Computed values

## La3Ir3O11 (Pn-3)
r²SCAN results
incompressibility: 161 GPa

## Al3LaSrO7 (Cmm2)
r²SCAN results
ρ_calc: 4.27 g/cm³
decomposition energy ΔE_d (compound minus competing phases): 2 meV atom⁻¹
cohesion energy: 6.48 eV/atom

## Bi2Sn2Te5 (P-3m1)
HSE06+D3 results
atomic volume: 31.4 Å3/atom

## NaRh4As3 (P4/mmm)
r²SCAN results
theoretical energy gap: 0.00 eV